Computed values

## Li6CuFe2O10 (space group P-1)
r2SCAN+U results
mean atomic volume: 9 Å3/atom

## Rb2C14(CO3) (space group P-6)
r2SCAN+rVV10 results
bulk modulus B0: 100 GPa